{"formula": "chalcopyrite AgAlS2", "sg": "I-42d", "case": "Te substituting for Al, 1 in 10", "xc": "WC", "net spin moment of the cell [μB]": 1, "largest spin moment on one atom [μB]": 0.413}